First-principles data

* C3H5KO4 (P21/c): r2SCAN+rVV10 mean net atomic charge of K from Bader analysis 0.89 e, mean net atomic charge of H from Bader analysis 0.27 e, mean net atomic charge of C from Bader analysis 0.92 e, mean net atomic charge of O from Bader analysis -1.25 e
* Tl2SeI2Br4 (I4/m): r2SCAN+rVV10 mean net atomic charge of Tl from Bader analysis 0.70 e, mean net atomic charge of Se from Bader analysis 0.70 e, mean net atomic charge of I from Bader analysis -0.25 e, mean net atomic charge of Br from Bader analysis -0.40 e
* Na3CrCl6 (P-31c): r2SCAN+U mean net atomic charge of Na from Bader analysis 0.89 e, mean net atomic charge of Cr from Bader analysis 1.68 e, mean net atomic charge of Cl from Bader analysis -0.72 e
* RaCdF4 (Cmc21): r2SCAN mean net atomic charge of Ra from Bader analysis 1.78 e, mean net atomic charge of Cd from Bader analysis 1.48 e, mean net atomic charge of F from Bader analysis -0.82 e
* ZrFe4In (F-43m): r2SCAN mean net atomic charge of Zr from Bader analysis 1.40 e, mean net atomic charge of Fe from Bader analysis -0.34 e, mean net atomic charge of In from Bader analysis -0.02 e
* Ca2PdAuP2 (P-6m2): r2SCAN mean net atomic charge of Ca from Bader analysis 1.47 e, mean net atomic charge of Pd from Bader analysis -0.60 e, mean net atomic charge of Au from Bader analysis -0.66 e, mean net atomic charge of P from Bader analysis -0.84 e
* CuNb4Se8 (C2/m): r2SCAN+rVV10 mean net atomic charge of Cu from Bader analysis 0.54 e, mean net atomic charge of Nb from Bader analysis 1.46 e, mean net atomic charge of Se from Bader analysis -0.80 e
* Y2Pt8P (Amm2): r2SCAN mean net atomic charge of Y from Bader analysis 1.94 e, mean net atomic charge of Pt from Bader analysis -0.52 e, mean net atomic charge of P from Bader analysis 0.28 e
* RbK3(TeO3)2 (P-3): r2SCAN mean net atomic charge of Rb from Bader analysis 0.85 e, mean net atomic charge of K from Bader analysis 0.86 e, mean net atomic charge of Te from Bader analysis 2.13 e, mean net atomic charge of O from Bader analysis -1.28 e
* Ti5Sn3N (P63/mcm): r2SCAN mean net atomic charge of Ti from Bader analysis 1.22 e, mean net atomic charge of Sn from Bader analysis -1.43 e, mean net atomic charge of N from Bader analysis -1.80 e
* BaNi3P3 (Pm-3n): r2SCAN mean net atomic charge of Ba from Bader analysis 1.36 e, mean net atomic charge of Ni from Bader analysis 0.05 e, mean net atomic charge of P from Bader analysis -0.50 e
* SrNi6As2 (P4/mmm): r2SCAN mean net atomic charge of Sr from Bader analysis 1.44 e, mean net atomic charge of Ni from Bader analysis 0.00 e, mean net atomic charge of As from Bader analysis -0.71 e
* Y2RuPd (P4/mmm): r2SCAN mean net atomic charge of Y from Bader analysis 1.58 e, mean net atomic charge of Ru from Bader analysis -1.65 e, mean net atomic charge of Pd from Bader analysis -1.51 e
* Na(H2SO4)3(HSO4) (P1): r2SCAN+rVV10 mean net atomic charge of Na from Bader analysis 0.91 e, mean net atomic charge of H from Bader analysis 0.68 e, mean net atomic charge of S from Bader analysis 4.06 e, mean net atomic charge of O from Bader analysis -1.37 e
* BiMnAlO5 (Pbam): r2SCAN+U mean net atomic charge of Bi from Bader analysis 2.05 e, mean net atomic charge of Mn from Bader analysis 2.01 e, mean net atomic charge of Al from Bader analysis 2.58 e, mean net atomic charge of O from Bader analysis -1.33 e
* Rb6Au3O (R-3): r2SCAN mean net atomic charge of Rb from Bader analysis 0.73 e, mean net atomic charge of Au from Bader analysis -0.97 e, mean net atomic charge of O from Bader analysis -1.48 e